DFT results

Q: What does HSE06@PBE give for alpha-cristobalite SiO2 (P41212)?
A: The calculated band gap is 7.3 eV.
When SiO2 (amorphous, fused silica) is measured, the band gap is 9.0 eV (298 K).

Task: estimate the GGA-PBEsol result for the (11-20) facet of Bi-I (film 6.9 angstroms in thickness).
Answer: ionization potential 4.3 eV

Task: estimate the MACE-MPA-0 (machine-learned potential) result for the (110) facet of beta-Li3Sb (film 11.5 angstroms in thickness).
Answer: surface energy 0.6 J/m²

Q: What does GGA-PBE give for the (001) facet of ordered RuGe0.5Si0.5 (P21) (film 14.5 angstroms in thickness)?
A: The work function is 4.5 eV.

Q: What does GGA-PBEsol give for the (11-20) facet of gallium aluminum nitride Ga2AlN3 (P3m1) (film 6.3 angstroms in thickness)?
A: The surface energy is 2.1 J/m².

Task: estimate the GGA-PBE result for the (110) surface of GeSi3 (Cmcm) (12.7 Å film, hydrogen-capped).
Answer: ionization potential 4.6 eV

Task: estimate the GGA-PBEsol result for the (11-20) surface of ScAlN2 (R-3m) (4.5 Å film).
Answer: calculated band gap 0.2 eV

Task: estimate the DFT-LDA result for the (110) facet of titanium zinc silicide Ti2ZnSi (Pmmm) (film 8.9 angstroms in thickness) (remark: doubtful: it includes the strain energy of another functional's geometry).
Answer: surface energy 2.0 J/m²